Simulation summary

[transition-state theory on r2SCAN+rVV10] non-crystalline SiO₂ with 4.1 surface OH groups per square nanometer, reaction O-[C2H6ClSi]* + MoCl5 → O-MoCl4* + [C2H6ClSi]Cl at a full inhibitor layer of dichlorodimethylsilane (bound by SiMe2Cl2 + H* → SiC2H6Cl* + HCl; 2.8 per nm²), 1.45 nm² cell, gas at 10 Pa (remark: not checked against measurements; an unconfirmed saddle; one patch of a glass that a learned potential made; the slab has a lower form; with estimated vibrations): log10(ν / s⁻¹) of the reaction out of the adsorbed state at 400 °C = 10.8, log k (base 10, k in s⁻¹) for the surface reaction from the adsorbed state at 400 °C = -8.2
[transition-state theory on r2SCAN+rVV10] bare Ru(0001), reaction RuO4 → RuO4* (between the inhibitors) at a full inhibitor layer of ethanethiol (bound by EtSH → C2H5S* + ½ H2; 6.3 per nm²), 1.57 nm² cell, gas at 10 Pa (remark: not checked against measurements; each molecule is taken to wait as the bound ion; from a constrained structure, not a true saddle; the adsorbed precursor is ionized, so this holds only at about one per cell; the inhibitors move aside, over an unknown barrier; the top may be a constrained point on the way into the layer; with estimated vibrations): log10(ν / s⁻¹) of the reaction out of the adsorbed state at 250 °C = 11.7, log k (base 10, k in s⁻¹) for the surface reaction from the adsorbed state at 250 °C = 2.0